Formula	System	Method	Remark	Result
a-InZnO (In:Zn = 2:1)	In atom (bonded to 5 O; 3.69 Å from the defect) at an O vacancy (charge 0; the missing O was bonded to 1 In and 2 Zn; nearest metals Zn at 1.7 Å, In at 1.8 Å, Zn at 2.4 Å, In at 3.5 Å and In at 3.5 Å)	r2SCAN	such values missed their lab check, which had only other elements; a learned potential made the glass; includes a lasting rearrangement of the glass	¹¹⁵In quadrupolar coupling constant C_Q 203 MHz; η<sub>Q</sub> 0.44
a-InZnO (In:Zn = 5:1)	In atom (bonded to 5 O; 3.51 Å from the defect) at interstitial H (charge -1; as H on metal; nearest metals In at 1.9 Å, In at 2.0 Å, Zn at 2.7 Å, In at 2.9 Å and In at 3.5 Å)	LAK on r²SCAN geometries	such values missed their lab check, which had only other elements; a learned potential made the glass; usually not the lowest form at this charge; includes a lasting rearrangement of the glass; the sign means little, as η is near 1	¹¹⁵In quadrupolar coupling constant C_Q -96 MHz